Crystal & Case & Functional & Remark & Result \\
\hline
amorphous indium zinc oxide with an atomic In:Zn ratio of 5:1 & In atom (with a share of the trapped electrons; neighbours O at 2.10, 2.13, 2.17 and 2.22 Å; nearest metal Zn at 2.98 Å; 1.97 Å from the defect) at an O vacancy (charge 0; the missing O was bonded to 3 In and 1 Zn; nearest metals In at 2.0 Å, In at 2.2 Å, In at 2.5 Å, Zn at 3.3 Å and In at 3.5 Å) & LAK on r2SCAN geometries & such values missed their lab check, which had only other elements; a learned potential made the glass; it may ionize in a larger cell & quadrupole coupling C_Q of ¹¹⁵In 179 MHz; field-gradient asymmetry η 0.17 \\
amorphous InGaZnO_x (In/Ga/Zn molar ratio 3/2/1) & In atom (with a share of the trapped electrons; neighbours O at 2.10, 2.20 and 2.21 Å; nearest metal Ga at 2.74 Å; 2.1 Å from the defect) at an O vacancy holding one H (charge -1; as H on metal; the missing O was bonded to 2 In and 2 Ga; nearest metals Ga at 1.6 Å, In at 2.1 Å, Ga at 2.2 Å, In at 2.8 Å and Zn at 3.4 Å) & HSE06 on r2SCAN geometries & such values missed their lab check, which had only other elements; a learned potential made the glass; it may ionize in a larger cell; metals trap two of the electrons, and in HSE06 such forms are almost never as stable as charge +1 & quadrupole coupling C_Q of ¹¹⁵In -303 MHz; field-gradient asymmetry η 0.09 \\
amorphous InGaZnO_x (In/Ga/Zn molar ratio 2/3/1) & In atom (bonded to 6 O; to 5 O without the defect; 2.89 Å from the defect) at interstitial H (charge -1; as a hydroxyl; nearest metals Ga at 2.3 Å, In at 2.8 Å, In at 2.8 Å, In at 2.9 Å and Ga at 2.9 Å) & LAK on r2SCAN geometries & such values missed their lab check, which had only other elements; a learned potential made the glass; metals trap two of the electrons, and in HSE06 such forms are almost never as stable as charge +1; includes a lasting rearrangement of the glass & quadrupole coupling C_Q of ¹¹⁵In 277 MHz \\
amorphous InGaZnO_x (In/Ga/Zn molar ratio 3/1/2) & In atom (bonded to 6 O; 3.50 Å from the defect) at an O vacancy holding one H (charge +1; as H on metal; the missing O was bonded to 3 In and 1 Ga; nearest metals Ga at 1.9 Å, In at 2.2 Å, In at 2.3 Å, In at 2.7 Å and Zn at 3.0 Å) & HSE06 on r2SCAN geometries & such values missed their lab check, which had only other elements; a learned potential made the glass & quadrupole coupling C_Q of ¹¹⁵In 199 MHz \\
amorphous InGaZnO_x (In/Ga/Zn molar ratio 1/4/1) & In atom (bonded to 6 O at 2.11 to 2.55 Å), pristine, quenched model 5 & r2SCAN with semicore states & such values missed their lab check, which had only other elements; a learned potential made the glass & quadrupole coupling C_Q of ¹¹⁵In 187 MHz \\
amorphous InGaZnO_x (In/Ga/Zn molar ratio 3/1/1) & In atom (bonded to 5 O; 3.35 Å from the defect) at interstitial H (charge -1; as H on metal; nearest metals Zn at 1.6 Å, Ga at 1.8 Å, In at 3.1 Å, In at 3.3 Å and In at 3.3 Å) & LAK on r2SCAN geometries & such values missed their lab check, which had only other elements; a learned potential made the glass; usually not the lowest form at this charge & quadrupole coupling C_Q of ¹¹⁵In 223 MHz \\
amorphous indium gallium oxide with an atomic In:Ga ratio of 3:1 & In atom (bonded to 5 O; 3.84 Å from the defect) at interstitial H (charge -1; as a hydroxyl; nearest metals In at 2.4 Å, Ga at 2.6 Å, In at 2.6 Å, In at 2.7 Å and In at 2.8 Å) & HSE06 on r2SCAN geometries & such values missed their lab check, which had only other elements; a learned potential made the glass; it may ionize in a larger cell; metals trap two of the electrons, and in HSE06 such forms are almost never as stable as charge +1 & quadrupole coupling C_Q of ¹¹⁵In 218 MHz \\
amorphous In-Ga oxide (In:Ga = 2:1) & In atom (bonded to 6 O at 2.08 to 2.56 Å), defect-free, quenched sample 3 & r2SCAN with semicore states & such values missed their lab check, which had only other elements; a learned potential made the glass & quadrupole coupling C_Q of ¹¹⁵In -194 MHz \\
amorphous In-Zn oxide (In:Zn = 2:1) & In atom (bonded to 5 O and 1 H; to 6 O without the defect; 2.28 Å from the defect) at an O vacancy holding two H (charge 0; as two H on metals; the missing O was bonded to 4 In; nearest metals In at 1.7 Å, In at 2.4 Å, In at 2.4 Å, In at 2.8 Å and Zn at 3.7 Å) & r2SCAN & such values missed their lab check, which had only other elements; a learned potential made the glass; includes a lasting rearrangement of the glass & quadrupole coupling C_Q of ¹¹⁵In 258 MHz; field-gradient asymmetry η 0.85 \\
amorphous InGaZnO_x (In/Ga/Zn molar ratio 10/1/1) & In atom (bonded to 5 O; 3.40 Å from the defect) at an O vacancy with one H 2.6 Å away (charge -1; as H on metal; the missing O was bonded to 3 In; the metals nearest to the vacant site are In at 1.9 Å, In at 2.2 Å, In at 2.3 Å, In at 2.9 Å and Zn at 3.2 Å) & r2SCAN & such values missed their lab check, which had only other elements; a learned potential made the glass; it may ionize in a larger cell; metals trap two of the electrons, and in HSE06 such forms are almost never as stable as charge +1 & quadrupole coupling C_Q of ¹¹⁵In 178 MHz; field-gradient asymmetry η 0.47 \\
amorphous In-Zn oxide (In:Zn = 1:2) & In atom (bonded to 6 O; 2.25 Å from the defect) at an O vacancy with two H 4.1 and 4.2 Å away (charge 0; as two H on metals; the missing O was bonded to 4 In; the metals nearest to the vacant site are In at 2.3 Å, In at 2.6 Å, In at 2.6 Å, In at 2.8 Å and Zn at 3.0 Å) & r2SCAN & such values missed their lab check, which had only other elements; a learned potential made the glass & quadrupole coupling C_Q of ¹¹⁵In -130 MHz; field-gradient asymmetry η 0.65 \\
amorphous In-Ga-Zn oxide (In:Ga:Zn = 1:1:4) & In atom (bonded to 6 O at 2.09 to 2.52 Å), defect-free, quenched sample 6 & r2SCAN with semicore states & such values missed their lab check, which had only other elements; a learned potential made the glass; the sign means little, as η is near 1 & quadrupole coupling C_Q of ¹¹⁵In 264 MHz \\
amorphous In2O3 & In atom (bonded to 4 O; 3.78 Å from the defect) at interstitial H (charge -1; as H on metal; nearest metals In at 1.7 Å, In at 3.1 Å, In at 3.1 Å, In at 3.2 Å and In at 3.5 Å) & HSE06 on r2SCAN geometries & such values missed their lab check, which had only other elements; a learned potential made the glass; usually not the lowest form at this charge; includes a lasting rearrangement of the glass & quadrupole coupling C_Q of ¹¹⁵In 294 MHz \\
amorphous indium gallium oxide with an atomic In:Ga ratio of 1:2 & In atom (bonded to 6 O; 3.53 Å from the defect) at interstitial H (charge -1; as H on metal; nearest metals Ga at 1.7 Å, Ga at 1.9 Å, In at 3.3 Å, Ga at 3.4 Å and Ga at 3.4 Å) & HSE06 on r2SCAN geometries & such values missed their lab check, which had only other elements; a learned potential made the glass; usually not the lowest form at this charge & quadrupole coupling C_Q of ¹¹⁵In 168 MHz \\
amorphous indium zinc oxide with an atomic In:Zn ratio of 1:5 & In atom (bonded to 6 O; 3.47 Å from the defect) at an O vacancy (charge +2; the missing O was bonded to 4 Zn; nearest metals Zn at 2.0 Å, Zn at 2.1 Å, Zn at 2.3 Å, Zn at 2.5 Å and Zn at 3.3 Å) & LAK on r2SCAN geometries & such values missed their lab check, which had only other elements; a learned potential made the glass; includes a lasting rearrangement of the glass; the sign means little, as η is near 1 & quadrupole coupling C_Q of ¹¹⁵In 212 MHz \\
amorphous indium zinc oxide with an atomic In:Zn ratio of 1:1 & In atom (with a share of the trapped electrons; neighbours O at 2.11, 2.22, 2.27 and 2.34 Å; nearest metal Zn at 2.57 Å; 1.97 Å from the defect) at an O vacancy with one H 2.0 Å away (charge -1; as H on metal; the missing O was bonded to 3 In and 1 Zn; the metals nearest to the vacant site are Zn at 1.5 Å, In at 2.0 Å, In at 2.3 Å, In at 2.8 Å and In at 3.0 Å) & r2SCAN & such values missed their lab check, which had only other elements; a learned potential made the glass; it may ionize in a larger cell; metals trap two of the electrons, and in HSE06 such forms are almost never as stable as charge +1 & quadrupole coupling C_Q of ¹¹⁵In -403 MHz; field-gradient asymmetry η 0.63 \\